Calculated properties

HSE06 on r2SCAN geometries run on amorphous In-Ga oxide (In:Ga = 1:2), O atom (bonded to 2 In and 1 Ga at 1.81 to 2.08 Å), defect-free, quenched sample 3 (remark: such values missed their lab check; a learned potential made the glass) finished: oxygen-17 quadrupolar coupling C_Q = 5.76 MHz
r2SCAN run on hafnium oxide (space group Pca2_1, orthorhombic), polar orthorhombic structure, axes b < c < a, in tension along [010], other stresses relaxed (remark: on a k-mesh that may miss the band edges) finished: computed band-gap energy at 12.5% tensile elongation = 3.97 eV, computed band-gap energy at 15% tensile elongation = 3.91 eV, computed band-gap energy at 16.2% tensile elongation = 3.89 eV, computed band-gap energy at 17.5% tensile elongation = 3.91 eV
HSE06 on r2SCAN+rVV10 geometries run on polar orthorhombic (Pca21) ZrO2 with Al on 6.25% of the cation sites and H on 3.12% of the anion sites, stress-free, one quasi-random Zr30Al2O62H2 cell, uniform polarization reversal through the tetragonal structure (remark: not checked against measurements) finished: switching barrier Eb = 40.2 meV per formula unit
r2SCAN-D4/SMD//B3LYP-D4 run on aqueous cleavage of the Si-O bond of Si(OH)3-OGe(OH)3 (a cluster model of SiGe's oxide) by F⁻ with NH4⁺, 3 further explicit waters, etchant at 1 mol/L, its parts already together, associative path (remark: this method missed its lab check) finished: Gibbs free energy of the reactant complex relative to the separated reactants at 25 °C = -7.6 kJ/mol, Gibbs free energy change at 25 °C from the separated reactants to transition state 1 (Si-F bond-forming step) = 26.0 kJ/mol, free energy ΔG of the reaction intermediate referenced to infinitely separated reactants (adduct, 25 °C) = 3.0 kJ/mol, ΔG‡(TS2) with respect to the separated reactants for Si–O bond scission at 25 °C = 32.7 kJ/mol, G(product complex) − G(separated reactants) at 25 °C = 0.8 kJ/mol
PBEsol on HSE06 geometries run on monoclinic zirconia, V(O)–La(Zr) center, charge +2, spin 1/2, on the O site with 3 Zr at a mean 2.09 Å, about C1 symmetry finished: total spin population on the La atoms = 0.00 electrons, total spin population on the O atoms = 1.04 electrons, total spin population on the Zr atoms = -0.04 electrons
r2SCAN+rVV10 run on BaZrO3 perovskite (1 Sc replacing Zr, 1 H interstitial, 8-f.u. cell), lowest arrangement found, stress-free, space group Pm, pseudocubic axes a ≤ b ≤ c (remark: not checked against measurements) finished: a = 4.176 Å, lattice constant b = 4.203 Å, c-axis length = 4.206 Å, unit-cell volume per formula unit (V/Z) = 73.83 Å³, average bond angle at the anions bridging octahedra = 173.7 degrees, maximum lattice angle deviation from 90° = 0.4 degrees
r2SCAN run on F-43m AlSb containing 2.7×10²⁰ cm⁻³ of Be_Al defects (1.56% of Al sites), periodic array of neutral dopants, at the undoped r2SCAN+rVV10 lattice, no spin-orbit coupling (remark: not checked against measurements) finished: ratio of doped to pristine band group velocity at the Fermi level, with supercell folding corrected for = 0.99, spectral weight retained by the unfolded band at EF = 98 %, projection of the band onto Be atoms at the Fermi surface = 0.5 %, pre-doping band weight on the replaced atom at EF = 0.2 %
HSE06 run on tetragonal strontium titanate (space group I4/mcm, tetragonal), Hg(Ti), net spin 1 μB at charge +1 and 0 μB at charge 0, in a metastable form at charge +1 (remark: one charge is never the lowest (negative U); depends on the cell's size; may include a distortion of the host itself; from an extrapolated curve; such barriers missed their lab check, and real ones can be far lower) finished: Eb,p (classical, CC diagram, q = 0 before capture) = 0.00 eV
PBEsol ΔSCF on r2SCAN+rVV10 geometries run on unpassivated germanium (100) in the p(2×2) tilted-dimer structure, surface Ge atom (bonded to 3 Ge, and to Cl of the adsorbate; 0.5 Å below the adsorbate-free surface's top heavy atom) beside reacted SiH3Cl (split into SiH3 (on Ge) and Cl (on Ge)), coverage 0.78 per nm² (remark: its lab check passed, but had no case like this; a 3p hole stands in for the 3d one; other products may be lower) finished: Ge 3d5/2 binding energy (referenced to the vacuum level of the adsorbate-free surface, calibrated to one measured line) = 34.23 eV, Ge 3d5/2 chemical shift referenced to the substrate's own Ge 3d5/2 line = 0.41 eV
r2SCAN on HSE06 geometries run on ordered Hf0.5Zr0.5O2 (space group Pc, monoclinic), La(Hf)–Ga(Hf) center, polar orthorhombic phase, Hf and Zr in alternate (001) planes, charge -1, spin 1/2, about C1 symmetry, nucleus: Zr with 7 O at 2.05 to 2.24 Å, 2.24 Å from the atom with the most spin (remark: this charge is never the stable one; the isotropic part lacks core polarization; in a test radical the isotropic part was over 25% off the all-electron value) finished: ⁹¹Zr anisotropic hyperfine coupling constant b (A∥ = a + 2b) = 0.49 MHz
HISS run on N dangling bond backed by two Al and one Ga, with the N replaced by O, near the Si3N4/polar Al0.25Ga0.75N interfaces, 1.0 Å into the Al0.25Ga0.75N from interface 2, the N face, (000-1), of Al0.25Ga0.75N against Si3N4 (remark: one site in one model; shallow levels aren't counted) finished: stable charge state q for EF anywhere in the Al0.25Ga0.75N band gap = 0.00 e
r2SCAN+rVV10 on rescaled r2SCAN geometries run on Ti2CN (space group I4_1/amd, tetragonal), F trapped at a vacancy of Ti, F next to 5 Ti and 1 C, host C displaced off the lattice sites (remark: not checked against measurements; the lowest interstitial has a host atom off its site, which may take a high barrier to reach; in the undisturbed crystal it would dissolve less, bind to vacancies much more strongly and perhaps move faster) finished: binding energy of interstitial fluorine to the vacancy excluding ZPE (positive for attraction) = 4.02 eV, F–vacancy binding energy (relative to interstitial F, positive for attraction, with r2SCAN ZPE correction) = 4.02 eV
r2SCAN+rVV10 run on shorted metal/ferroelectric/metal capacitor with a tetragonal PbTiO3 (001) film (space group P4mm) between a SrO-ended SrRuO3(001) bottom contact and an Al(001) top contact, 17 cation planes thick, ending in TiO2, cubic perovskite SrRuO3 and fcc Al strained to fit the film, abrupt single-domain model, polarized away from the top interface, planes counted from the interface that the polarization points away from (remark: not checked against measurements; an electrode reconstructed) finished: layer-resolved out-of-plane cation–anion polar shift (cation layer 13) = 0.31 Å, layer-resolved out-of-plane cation–anion polar shift (cation layer 14) = 0.40 Å, layer-resolved out-of-plane cation–anion polar shift (cation layer 15) = 0.28 Å, layer-resolved out-of-plane cation–anion polar shift (cation layer 16) = 0.34 Å, layer-resolved out-of-plane cation–anion polar shift (cation layer 17) = 0.21 Å
harmonic transition-state theory on optB88-vdW//rev-vdW-DF2 run on Si3H8* + F* → SiH3SiH2SiH2* + HF* at the Si-terminated (021) facet of ZrSi2, Miller indices referred to axes c < a < b (remark: the same calculation in rev-vdW-DF2 missed its lab check on barriers; an adsorbed state has a lower form, perhaps behind a barrier; a pose with a barely broken bond is lower; the path may rise further; a lower path, on which other bonds change too, may exist; only an estimate, as no saddle converged) finished: log10 of the forward reaction rate per site in s⁻¹ at unit coverages and 200 °C = 3.8, log10 of the forward reaction rate per site in s⁻¹ at unit coverages and 300 °C = 5.4, log10 of the forward reaction rate per site in s⁻¹ at unit coverages and 400 °C = 6.6
harmonic transition-state theory on RPBE//rev-vdW-DF2 run on Co(CO)3(NO)* dissociation to Co(CO)3* + NO* on Si-precovered CoSi(100) (Co/Si termination, 13.7 Si adatoms nm⁻²), 1.17 nm² cell (remark: the surface itself rearranges; may be too fast, as any rise to the separated fragments isn't counted) finished: log10 of the reactive uptake coefficient per gas-surface collision at T = 300 °C = -4.7
HSE06 ΔSCF on r2SCAN geometries run on indium phosphide, P(In)–O(P) center, charge +3, atom: P with 1 O at 1.52 Å and 3 P at 2.25 Å, part of the defect (remark: such values missed their lab check, which had only other elements; one k-point can split like atoms by about 0.3 eV) finished: P 2p binding energy shift with respect to the pristine bulk = 4.24 eV